Computed values

BaAg2In [No. 166] by r²SCAN => nearest neighbours (Ag–In) 2.84 Å, nearest neighbours (Ba–Ag) 3.35 Å
K4NaCu3F12 [No. 229] by r²SCAN => nearest neighbours (Cu–F) 1.86 Å, nearest neighbours (Na–F) 2.19 Å, nearest neighbours (K–F) 2.87 Å
Hf3Ga2Al4 [C2/m] by r²SCAN => nearest neighbours (Ga–Al) 2.62 Å, nearest neighbours (Hf–Al) 2.83 Å, nearest neighbours (Hf–Ga) 2.83 Å
YIn2Sn [No. 119] by r²SCAN => nearest neighbours (In–Sn) 3.16 Å, nearest neighbours (Y–In) 3.16 Å
YNiAl2 [No. 65] by r²SCAN => nearest neighbours (Ni–Al) 2.36 Å, nearest neighbours (Y–Al) 3.12 Å
Tl2Zn3TcF12 [No. 166] by r²SCAN => nearest neighbours (Tc–F) 1.94 Å, nearest neighbours (Zn–F) 1.97 Å, nearest neighbours (Tl–F) 2.81 Å
InSbI4 [C2/m] by r²SCAN+rVV10 => nearest neighbours (Sb–I) 3.01 Å, nearest neighbours (In–I) 3.44 Å
SrMgF4 [Cmc21] by r²SCAN => nearest neighbours (Mg–F) 1.94 Å, nearest neighbours (Sr–F) 2.45 Å